DFT results

## RuSc2C2 in P4/mbm, No. 127
r²SCAN results
average QTAIM charge of Sc: 1.57 e
average QTAIM charge of Ru: -0.48 e
average QTAIM charge of C: -1.33 e

## V2RuC in R-3m
r²SCAN results
minimum V–C interatomic distance: 2.00 Å
minimum V–Ru interatomic distance: 2.65 Å